F-decorated V_O near the interface of SiO2 on Si0.75Ge0.25(001) strained to match Si, 5.6 Å deep in a-SiO2, measured from interface 1 | HISS (remark: one site in one model; the same calculation in HSE06 missed its lab check) | transition level above valence band of Si0.75Ge0.25 (+1/0): 0.90 eV
Si vacancy near the interface in a HfO2/SiO2/Si0.75Ge0.25(001) stack, Si0.75Ge0.25 strained to Si, 1.6 Å deep in Si0.75Ge0.25 at the lower interface 4, Si0.75Ge0.25(001)/SiO2, 4 Si neighbours | HSE (remark: one site in one model; one charge is only metastable; the defect moves or rebonds away from this site; includes a wider rearrangement of the stack; not converged with the cell's size; this method missed its lab check) | transition level above valence band of Si0.75Ge0.25 (+2/0): -0.30 eV | transition level below conduction band of Si0.75Ge0.25 (+2/0): 1.22 eV | transition level above valence band of amorphous HfO2 (+2/0): 3.20 eV | transition level below conduction band of amorphous HfO2 (+2/0): 2.36 eV | transition level above valence band of amorphous SiO2 (+2/0): 3.76 eV | transition level below conduction band of amorphous SiO2 (+2/0): 3.71 eV
N on Si's site near the interface of pseudomorphic Si0.75Ge0.25 on Si(001), located in Si, interface 1 at a distance of 7.2 Å | HISS (remark: one site in one model; the same calculation in HSE06 missed its lab check) | transition level above valence band of Si0.75Ge0.25 (+1/0): 0.22 eV | transition level above valence band of Si0.75Ge0.25 (0/-1): 0.92 eV